r2SCAN meta-GGA gives BaHgZn [#194] (no spin) a shear modulus G of 10 GPa and a Young's modulus (Y) of 27 GPa.
DFT (PBE) gives BeB5P3 [P-43m] a shear modulus G of 167 GPa and a Young's modulus (Y) of 376 GPa.
r2SCAN meta-GGA gives V<sub>7</sub>O<sub>3</sub> [#12] a shear modulus G of 120 GPa and a Young's modulus (Y) of 294 GPa.
r2SCAN meta-GGA predicts that LuBeGa [#194] has a shear modulus G of 75.9 GPa and a Young's modulus (Y) of 178 GPa.